hybrid DFT (HSE06) run on SrLaInO4 (Pca21), Sr-site Y (Y_{Sr}) finished: (-/+) thermodynamic transition level above the valence band edge = 4.12 eV, (-/+) thermodynamic transition level below the conduction band edge = 0.19 eV
hybrid DFT (HSE06) run on tetragonal perovskite SrSnO3, Sn-site vanadium finished: (0/+) thermodynamic transition level above the valence band edge = 1.87 eV, (0/+) thermodynamic transition level below the conduction band edge = 1.61 eV, (-/0) thermodynamic transition level above the valence band edge = 2.92 eV, (-/0) thermodynamic transition level below the conduction band edge = 0.56 eV
r2SCAN with HSE06 band edges run on CuMg2AlSe4 (I-42m), Se vacancy (V_{Se}) finished: (0/2+) thermodynamic transition level above the valence band edge = 1.02 eV, (0/2+) thermodynamic transition level below the conduction band edge = 1.70 eV, (-/0) thermodynamic transition level above the valence band edge = 2.34 eV, (-/0) thermodynamic transition level below the conduction band edge = 0.38 eV
hybrid DFT (HSE06) run on zircon (ZrSiO4), La–vacancy defect pair (La_{Zr}–V_{O}) finished: (+/2+) thermodynamic transition level above the valence band edge = 0.13 eV, (+/2+) thermodynamic transition level below the conduction band edge = 6.32 eV, (-/+) thermodynamic transition level above the valence band edge = 3.69 eV, (-/+) thermodynamic transition level below the conduction band edge = 2.76 eV, (2-/-) thermodynamic transition level above the valence band edge = 6.23 eV, (2-/-) thermodynamic transition level below the conduction band edge = 0.22 eV